{"formula": "free-standing (-111) slab of monoclinic (P21/c) HfO2 with 3 cation layers", "case": "4 O replaced by 2 F apiece on each surface per 44 Å² cell", "xc": "one-shot HSE06 on r2SCAN+rVV10 orbitals and geometries", "remark": "this method missed its lab check; the k-mesh can miss a band edge", "ionisation energy I from bulk E_v (mean of top and bottom faces) [eV]": 10.60}
{"formula": "H atom loss from gaseous FSO3H to form OSFO2", "case": "parent molecule: fluorosulfonic acid", "xc": "CCSD(T)//ωB97X-D3(BJ)", "remark": "not checked against measurements", "energy required to break the bond at T = 0 K [eV]": 4.73}